Calculated properties

V₂CN [P6̄m2] by optB88-vdW => DOS within ~0.2 eV of EF 0.586 states/eV per atom, average Fermi velocity 3.934 10⁵ m/s